At the r2SCAN+rVV10 level, Bi₆Hf₉Te₁₆ (P3, no. 143) shows a particle elongation (Gibbs–Wulff construction) of 1, an equilibrium morphology flatness of 2.51, a relative area of the most exposed facet family in the Wulff construction of 49 %, a Wulff-averaged surface energy of 0.32 J/m2, an E_form (5 nm NP) of -0.623 eV atom⁻¹ and a sphericity of the Wulff shape of 0.79.
According to r2SCAN+rVV10, Sc2In2S (R-3m) has a particle elongation (Gibbs–Wulff construction) of 1.08, an equilibrium morphology flatness of 1, a relative area of the most exposed facet family in the Wulff construction of 55 %, a Wulff-averaged surface energy of 0.89 J/m2, an E_form (5 nm NP) of -0.874 eV atom⁻¹ and a sphericity of the Wulff shape of 0.89.
At the r2SCAN+rVV10 level, CsLiZn₁₂Al₂ (Cm, no. 8) shows a particle elongation (Gibbs–Wulff construction) of 1.02, an equilibrium morphology flatness of 1.01, a relative area of the most exposed facet family in the Wulff construction of 17 %, a Wulff-averaged surface energy of 0.82 J/m2, an E_form (5 nm NP) of 0.098 eV atom⁻¹ and a sphericity of the Wulff shape of 0.96.
At the r2SCAN+rVV10 level, CsK2SnBS5 (P-1) shows a particle elongation (Gibbs–Wulff construction) of 1.29, an equilibrium morphology flatness of 1.25, a relative area of the most exposed facet family in the Wulff construction of 34 %, a Wulff-averaged surface energy of 0.22 J/m2, an E_form (5 nm NP) of -1.002 eV atom⁻¹ and a sphericity of the Wulff shape of 0.86.
According to r2SCAN+rVV10, KNaMgSnSe4 (P2/c) has a particle elongation (Gibbs–Wulff construction) of 1.13, an equilibrium morphology flatness of 1.06, a relative area of the most exposed facet family in the Wulff construction of 54 %, a Wulff-averaged surface energy of 0.36 J/m2, an E_form (5 nm NP) of -1.031 eV atom⁻¹ and a sphericity of the Wulff shape of 0.84.
At the r2SCAN level, RbHf₅N₆ (P6₃/mmc, no. 194) shows a particle elongation (Gibbs–Wulff construction) of 1, an equilibrium morphology flatness of 8.12, a relative area of the most exposed facet family in the Wulff construction of 81 %, a Wulff-averaged surface energy of 0.55 J/m2 and a sphericity of the Wulff shape of 0.49.
According to r2SCAN+rVV10, Cs₂GeSe₃ (Cmce, no. 64) has a particle elongation (Gibbs–Wulff construction) of 1.12, an equilibrium morphology flatness of 1.78, a relative area of the most exposed facet family in the Wulff construction of 47 %, a Wulff-averaged surface energy of 0.16 J/m2 and an E_form (5 nm NP) of -0.937 eV atom⁻¹.
According to r2SCAN, BaScO₃ (Pm3̄m, no. 221) has a particle elongation (Gibbs–Wulff construction) of 1, an equilibrium morphology flatness of 1, a Wulff-averaged surface energy of 0.81 J/m2, an E_form (5 nm NP) of -2.955 eV atom⁻¹ and a sphericity of the Wulff shape of 0.96.
According to r2SCAN, Hf7TeO16 (Pc) has a particle elongation (Gibbs–Wulff construction) of 1.06 and a relative area of the most exposed facet family in the Wulff construction of 72 %.
According to r2SCAN+rVV10, BaSiO₃ (P2₁2₁2₁, no. 19) has a particle elongation (Gibbs–Wulff construction) of 1.1, an equilibrium morphology flatness of 1.44, a relative area of the most exposed facet family in the Wulff construction of 38 %, a Wulff-averaged surface energy of 0.82 J/m2, an E_form (5 nm NP) of -3.164 eV atom⁻¹ and a sphericity of the Wulff shape of 0.88.
At the r2SCAN level, CsTaF₆ (R3̄, no. 148) shows a particle elongation (Gibbs–Wulff construction) of 1.18, an equilibrium morphology flatness of 1, a relative area of the most exposed facet family in the Wulff construction of 60 %, a Wulff-averaged surface energy of 0.12 J/m2, an E_form (5 nm NP) of -3.519 eV atom⁻¹ and a sphericity of the Wulff shape of 0.91.
According to r2SCAN, Sc2In2N (R-3m) has a particle elongation (Gibbs–Wulff construction) of 1, an equilibrium morphology flatness of 1.25, a relative area of the most exposed facet family in the Wulff construction of 64 %, a Wulff-averaged surface energy of 0.86 J/m2 and an E_form (5 nm NP) of -0.904 eV atom⁻¹.
According to r2SCAN+rVV10, tetragonal SiS₂ (I4̄2d, no. 122) (remark: with most of the surface rearranged) has a particle elongation (Gibbs–Wulff construction) of 1.14, an equilibrium morphology flatness of 1, a relative area of the most exposed facet family in the Wulff construction of 54 %, a Wulff-averaged surface energy of 0.82 J/m2, an E_form (5 nm NP) of -0.605 eV atom⁻¹ and a sphericity of the Wulff shape of 0.94.
At the r2SCAN level, La3InHf5Se3S10 (Fmm2) shows a particle elongation (Gibbs–Wulff construction) of 1.14, an equilibrium morphology flatness of 8.47 and a relative area of the most exposed facet family in the Wulff construction of 83 %.
At the r2SCAN+rVV10 level, ordered In₀.₂₅Ga₀.₇₅Sb (P4̄3m, no. 215) shows a particle elongation (Gibbs–Wulff construction) of 1, an equilibrium morphology flatness of 1, a Wulff-averaged surface energy of 0.63 J/m2, an E_form (5 nm NP) of -0.034 eV atom⁻¹ and a sphericity of the Wulff shape of 0.92.
According to r2SCAN, Ca₉In₃O₂ (C2/m, no. 12) has a particle elongation (Gibbs–Wulff construction) of 1.04, an equilibrium morphology flatness of 1.02, a Wulff-averaged surface energy of 0.76 J/m2, an E_form (5 nm NP) of -1.062 eV atom⁻¹ and a sphericity of the Wulff shape of 0.96.
At the r2SCAN level, CsTi₂₄O₆N₂₁ (Cm, no. 8) shows a particle elongation (Gibbs–Wulff construction) of 1, an equilibrium morphology flatness of 5.64, a relative area of the most exposed facet family in the Wulff construction of 75 %, a Wulff-averaged surface energy of 0.72 J/m2, an E_form (5 nm NP) of -2.060 eV atom⁻¹ and a sphericity of the Wulff shape of 0.57.
According to r2SCAN+rVV10, In₂₅Se₂₄ (Cm, no. 8) has a particle elongation (Gibbs–Wulff construction) of 1.03, an equilibrium morphology flatness of 3.96, a relative area of the most exposed facet family in the Wulff construction of 58 %, a Wulff-averaged surface energy of 0.28 J/m2, an E_form (5 nm NP) of -0.496 eV atom⁻¹ and a sphericity of the Wulff shape of 0.69.
At the r2SCAN level, AlB2-type ScB₂ shows a particle elongation (Gibbs–Wulff construction) of 1.03, an equilibrium morphology flatness of 1, a Wulff-averaged surface energy of 2.53 J/m2, an E_form (5 nm NP) of -0.702 eV atom⁻¹ and a sphericity of the Wulff shape of 0.92.
According to r2SCAN, RbNi12CuZn9Sb2 (P4/nmm) has a particle elongation (Gibbs–Wulff construction) of 1, an equilibrium morphology flatness of 7.43, a relative area of the most exposed facet family in the Wulff construction of 80 %, a Wulff-averaged surface energy of 0.40 J/m2 and an E_form (5 nm NP) of -0.127 eV atom⁻¹.
At the r2SCAN+rVV10 level, La₂Ti₃O₉ (C2/m, no. 12) (remark: with most of the surface rearranged) shows a particle elongation (Gibbs–Wulff construction) of 1.07, an equilibrium morphology flatness of 1.09, a relative area of the most exposed facet family in the Wulff construction of 25 %, a Wulff-averaged surface energy of 1.35 J/m2 and an E_form (5 nm NP) of -3.468 eV atom⁻¹.
At the r2SCAN+rVV10 level, CsSr₅N₁₀ (Cmmm, no. 65) shows a particle elongation (Gibbs–Wulff construction) of 1.37, an equilibrium morphology flatness of 2.09, a relative area of the most exposed facet family in the Wulff construction of 55 %, a Wulff-averaged surface energy of 0.35 J/m2 and an E_form (5 nm NP) of -0.581 eV atom⁻¹.
According to r2SCAN, La₃Si₂O (C2/c, no. 15) has a particle elongation (Gibbs–Wulff construction) of 1.05, an equilibrium morphology flatness of 1.14, a relative area of the most exposed facet family in the Wulff construction of 26 %, a Wulff-averaged surface energy of 0.80 J/m2, an E_form (5 nm NP) of -1.346 eV atom⁻¹ and a sphericity of the Wulff shape of 0.95.
At the r2SCAN+rVV10 level, KZr₂Se₄ (P2₁/m, no. 11) shows a particle elongation (Gibbs–Wulff construction) of 1.01, an equilibrium morphology flatness of 1.43, a relative area of the most exposed facet family in the Wulff construction of 32 %, a Wulff-averaged surface energy of 0.44 J/m2, an E_form (5 nm NP) of -1.529 eV atom⁻¹ and a sphericity of the Wulff shape of 0.88.